DFT results

Formula & Space group & Theory & V/N [A^3/atom] \\
\hline
Cd3O2S & P-3m1 & MACE-MPA-0 (machine-learned potential) & 16 \\
Sm2Mn5Si8 & P-3m1 & DFT-PBE & 15 \\